First-principles data

formula, functional, remark, thermodynamic energy threshold E_thr at 0 K [eV]
the gas-phase dissociative electron attachment e⁻ + TiCl(OMe)3 → TiCl(OMe)2 + OCH3⁻, B2GP-PLYP-D3(BJ)//ωB97X-D3(BJ), not checked against measurements, 2.66
gas-phase dissociative ionization e⁻ + SbCl2(OEt) → SbCl(OEt)⁺ + Cl + 2 e⁻, CCSD(T)//ωB97X-D3(BJ), not checked against measurements, 11.03